{"compound": "Sr4Ca4MgAg3", "space_group": "P1", "method": "vdW-DF-cx", "remark": "doubtful: it includes the strain energy of another functional's geometry", "energy of mixing from SrCaAg and SrCaMg in the C2/m structure [meV/atom]": 9.807}
{"compound": "triclinic Ag1 Ca4 Mg3 Sr4", "space_group": "P1, #1", "method": "r2SCAN", "remark": "doubtful: the cell and its end members may not have kept one structure", "energy of mixing from SrCaAg and SrCaMg in the C2/m structure [meV/atom]": 8.888}